Simulation summary

A neutral scandium-site vacancy in ScCo2In (P4/mmm, no. 123) (calculated in a cell of 32 atoms) was studied in DFT (r2SCAN), where its density of states N(E) averaged over approximately E_F ± 0.4 eV equals 0.659 states/eV per atom.